Computed values

PW91 predicts that MnS4Sr2 [I4/mmm, #139] (+3.6% biaxial strain in the (001) plane) has a density of electronic states g(E) within roughly 0.2 eV on either side of the Fermi level of 0.497 states/eV per atom, a spin polarisation near the Fermi level of 14.37 % and a maximum atom-resolved spin moment of 3.074 Bohr magnetons.
PBE+D2 predicts that MoP [P-6m2, #187] has a density of electronic states g(E) within roughly 0.2 eV on either side of the Fermi level of 0.399 states/eV per atom and an average Fermi velocity of 6.098 10⁵ m/s.
GFN1-xTB (tight binding) gives ordered Sn0.5Si1.5GeC [Cm, #8] (-0.5% biaxial strain in the (010) plane) a density of electronic states g(E) within roughly 0.2 eV on either side of the Fermi level of 0.239 states/eV per atom, an E_strain of 0.414 meV per atom and a mean in-plane stress (negative in compression) of -1.140 GPa.
r2SCAN meta-GGA predicts that AlTi [P4/nmm, #129] (-1.5% uniaxial strain along [100]) has a density of electronic states g(E) within roughly 0.2 eV on either side of the Fermi level of 0.895 states/eV per atom, an average Fermi velocity of 2.631 10⁵ m/s, an E_strain of 2.048 meV per atom and a σ_uniaxial (tensile > 0) of -2.587 GPa.